Simulation summary

amorphous InGaZnO4 (a-InGaZnO4), Ga atom (bonded to 4 O at 1.80 to 1.89 Å), defect-free, melt-quenched sample 6
functional: LAK on r2SCAN geometries
remark: such values missed their lab check; a learned potential made the glass
nuclear quadrupole coupling constant C_Q of ⁷¹Ga: -18.4 MHz